Computed values

crystal  space group  method  result
InAgMg2  Pmm2, #25  r²SCAN  Ag 4d partial density of states at the Fermi level per eV per Ag atom 0.030; In 5s partial density of states at the Fermi level per eV per In atom 0.095; In 5p partial density of states at the Fermi level per eV per In atom 0.46
Bi10Ba8O27  R-3, #148  r²SCAN  Ba 5d partial density of states at the Fermi level per eV per Ba atom 0.003; Bi 6s partial density of states at the Fermi level per eV per Bi atom 0.073; Bi 6p partial density of states at the Fermi level per eV per Bi atom 0.020; O 2p partial density of states at the Fermi level per eV per O atom 0.064
AuAg3La3  Imm2, #44  r²SCAN  La 5d partial density of states at the Fermi level per eV per La atom 1.26; La 4f partial density of states at the Fermi level per eV per La atom 0.12; Ag 4d partial density of states at the Fermi level per eV per Ag atom 0.040; Au 5d partial density of states at the Fermi level per eV per Au atom 0.055
Sn2CuPdMg2Li2  P-4m2, #115  r²SCAN  Pd 4d partial density of states at the Fermi level per eV per Pd atom 0.14; Cu 3d partial density of states at the Fermi level per eV per Cu atom 0.068; Sn 5s partial density of states at the Fermi level per eV per Sn atom 0.027; Sn 5p partial density of states at the Fermi level per eV per Sn atom 0.49
Ga2MnTi5  I4/mmm, #139  r²SCAN  Ti 3d partial density of states at the Fermi level per eV per Ti atom 0.59; Mn 3d partial density of states at the Fermi level per eV per Mn atom 0.54; Ga 4s partial density of states at the Fermi level per eV per Ga atom 0.007; Ga 4p partial density of states at the Fermi level per eV per Ga atom 0.12
Zn9Sr2Ba  R-3m, #166  r²SCAN  Ba 5d partial density of states at the Fermi level per eV per Ba atom 0.76; Sr 4d partial density of states at the Fermi level per eV per Sr atom 0.75; Zn 3d partial density of states at the Fermi level per eV per Zn atom 0.007
BiZrMg  P4/nmm, #129  r²SCAN  Zr 4d partial density of states at the Fermi level per eV per Zr atom 0.62; Bi 6s partial density of states at the Fermi level per eV per Bi atom 0.001; Bi 6p partial density of states at the Fermi level per eV per Bi atom 0.044
Mo4V  C2/m, #12  r²SCAN  V 3d partial density of states at the Fermi level per eV per V atom 0.60; Mo 4d partial density of states at the Fermi level per eV per Mo atom 0.37
Sr2RhTiO6  Fm-3m  r²SCAN  Sr 4d partial density of states at the Fermi level per eV per Sr atom 0.037; Rh 4d partial density of states at the Fermi level per eV per Rh atom 1.42; Ti 3d partial density of states at the Fermi level per eV per Ti atom 0.028; O 2p partial density of states at the Fermi level per eV per O atom 0.21
In8Mg3Sr3  Immm, #71  r²SCAN  Sr 4d partial density of states at the Fermi level per eV per Sr atom 0.35; In 5s partial density of states at the Fermi level per eV per In atom 0.058; In 5p partial density of states at the Fermi level per eV per In atom 0.29
AuLa3  Pnma, #62  r²SCAN  La 5d partial density of states at the Fermi level per eV per La atom 0.91; La 4f partial density of states at the Fermi level per eV per La atom 0.10; Au 5d partial density of states at the Fermi level per eV per Au atom 0.057
La3Cu4Au2  C2/m  r²SCAN  La 5d partial density of states at the Fermi level per eV per La atom 1.01; La 4f partial density of states at the Fermi level per eV per La atom 0.12; Cu 3d partial density of states at the Fermi level per eV per Cu atom 0.067; Au 5d partial density of states at the Fermi level per eV per Au atom 0.056
Sn6Au2AgPt  P21/c, #14  r²SCAN  Pt 5d partial density of states at the Fermi level per eV per Pt atom 0.18; Ag 4d partial density of states at the Fermi level per eV per Ag atom 0.057; Au 5d partial density of states at the Fermi level per eV per Au atom 0.083; Sn 5s partial density of states at the Fermi level per eV per Sn atom 0.069; Sn 5p partial density of states at the Fermi level per eV per Sn atom 0.41
SnCu2Sr2  C2/c, #15  r²SCAN  Sr 4d partial density of states at the Fermi level per eV per Sr atom 0.23; Cu 3d partial density of states at the Fermi level per eV per Cu atom 0.030; Sn 5s partial density of states at the Fermi level per eV per Sn atom 0.010; Sn 5p partial density of states at the Fermi level per eV per Sn atom 0.14
La5Sn2Ge2  Cmce  r²SCAN  La 5d partial density of states at the Fermi level per eV per La atom 0.45; La 4f partial density of states at the Fermi level per eV per La atom 0.035; Sn 5s partial density of states at the Fermi level per eV per Sn atom 0.006; Sn 5p partial density of states at the Fermi level per eV per Sn atom 0.11; Ge 4s partial density of states at the Fermi level per eV per Ge atom 0.012; Ge 4p partial density of states at the Fermi level per eV per Ge atom 0.11
Au2InAlSe4  I-4  r²SCAN+rVV10  Au 5d partial density of states at the Fermi level per eV per Au atom 0.003; In 5s partial density of states at the Fermi level per eV per In atom 0.00; In 5p partial density of states at the Fermi level per eV per In atom 0.00; Al 3p partial density of states at the Fermi level per eV per Al atom 0.00; Se 4p partial density of states at the Fermi level per eV per Se atom 0.003
Ag4Sb3S8  R-3m, #166  r²SCAN  Ag 4d partial density of states at the Fermi level per eV per Ag atom 0.31; Sb 5s partial density of states at the Fermi level per eV per Sb atom 0.57; Sb 5p partial density of states at the Fermi level per eV per Sb atom 0.042; S 3p partial density of states at the Fermi level per eV per S atom 0.94
Sc2IrAl3  R-3m  r²SCAN  Sc 3d partial density of states at the Fermi level per eV per Sc atom 1.00; Ir 5d partial density of states at the Fermi level per eV per Ir atom 0.45; Al 3p partial density of states at the Fermi level per eV per Al atom 0.26
B2 CuGd  -  r²SCAN  Gd 5d partial density of states at the Fermi level per eV per Gd atom 0.64; Gd 4f partial density of states at the Fermi level per eV per Gd atom 0.038; Cu 3d partial density of states at the Fermi level per eV per Cu atom 0.091
PtRh2Ru  P4/mmm, #123  r²SCAN  Ru 4d partial density of states at the Fermi level per eV per Ru atom 0.90; Rh 4d partial density of states at the Fermi level per eV per Rh atom 0.97; Pt 5d partial density of states at the Fermi level per eV per Pt atom 0.70
IrY5Se4  I4/mmm, #139  r²SCAN  Y 4d partial density of states at the Fermi level per eV per Y atom 0.65; Ir 5d partial density of states at the Fermi level per eV per Ir atom 0.26; Se 4p partial density of states at the Fermi level per eV per Se atom 0.055
Fe2La2B2C  C2/m, #12  r²SCAN  La 5d partial density of states at the Fermi level per eV per La atom 0.56; La 4f partial density of states at the Fermi level per eV per La atom 0.075; Fe 3d partial density of states at the Fermi level per eV per Fe atom 0.80; B 2p partial density of states at the Fermi level per eV per B atom 0.19; C 2p partial density of states at the Fermi level per eV per C atom 0.13
CoCu3O6  Cmmm, #65  r²SCAN+U  Cu 3d partial density of states at the Fermi level per eV per Cu atom 0.21; Co 3d partial density of states at the Fermi level per eV per Co atom 0.20; O 2p partial density of states at the Fermi level per eV per O atom 0.20
Sn6AuAg  R-3, #148  r²SCAN  Ag 4d partial density of states at the Fermi level per eV per Ag atom 0.049; Au 5d partial density of states at the Fermi level per eV per Au atom 0.079; Sn 5s partial density of states at the Fermi level per eV per Sn atom 0.088; Sn 5p partial density of states at the Fermi level per eV per Sn atom 0.43
Sc2Ti4Ga3C3  C2/c  r²SCAN  Sc 3d partial density of states at the Fermi level per eV per Sc atom 0.44; Ti 3d partial density of states at the Fermi level per eV per Ti atom 0.59; Ga 4s partial density of states at the Fermi level per eV per Ga atom 0.015; Ga 4p partial density of states at the Fermi level per eV per Ga atom 0.14; C 2p partial density of states at the Fermi level per eV per C atom 0.055
ZrPd9In2  P4/mmm  r²SCAN  Zr 4d partial density of states at the Fermi level per eV per Zr atom 0.34; Pd 4d partial density of states at the Fermi level per eV per Pd atom 0.40; In 5s partial density of states at the Fermi level per eV per In atom 0.14; In 5p partial density of states at the Fermi level per eV per In atom 0.15
tetragonal Heusler GaMnPt2  -  r²SCAN  Pt 5d partial density of states at the Fermi level per eV per Pt atom 0.16; Mn 3d partial density of states at the Fermi level per eV per Mn atom 0.31; Ga 4s partial density of states at the Fermi level per eV per Ga atom 0.037; Ga 4p partial density of states at the Fermi level per eV per Ga atom 0.27
PdMo  Pmma, #51  r²SCAN  Mo 4d partial density of states at the Fermi level per eV per Mo atom 0.96; Pd 4d partial density of states at the Fermi level per eV per Pd atom 0.42
Co2Cu4YCaSr4O14  C2/m, #12  r²SCAN+U  Sr 4d partial density of states at the Fermi level per eV per Sr atom 0.017; Ca 3d partial density of states at the Fermi level per eV per Ca atom 0.007; Y 4d partial density of states at the Fermi level per eV per Y atom 0.011; Cu 3d partial density of states at the Fermi level per eV per Cu atom 0.17; Co 3d partial density of states at the Fermi level per eV per Co atom 0.42; O 2p partial density of states at the Fermi level per eV per O atom 0.30
Au2Cu4Sr3  C2/m, #12  r²SCAN  Sr 4d partial density of states at the Fermi level per eV per Sr atom 0.39; Cu 3d partial density of states at the Fermi level per eV per Cu atom 0.060; Au 5d partial density of states at the Fermi level per eV per Au atom 0.047
Cr4Sc2Ge3C3  C2/c, #15  r²SCAN  Sc 3d partial density of states at the Fermi level per eV per Sc atom 0.28; Cr 3d partial density of states at the Fermi level per eV per Cr atom 0.44; Ge 4s partial density of states at the Fermi level per eV per Ge atom 0.021; Ge 4p partial density of states at the Fermi level per eV per Ge atom 0.24; C 2p partial density of states at the Fermi level per eV per C atom 0.058
NiSbSe4  P2/m, #10  r²SCAN+rVV10  Ni 3d partial density of states at the Fermi level per eV per Ni atom 0.49; Sb 5s partial density of states at the Fermi level per eV per Sb atom 0.13; Sb 5p partial density of states at the Fermi level per eV per Sb atom 0.044; Se 4p partial density of states at the Fermi level per eV per Se atom 0.30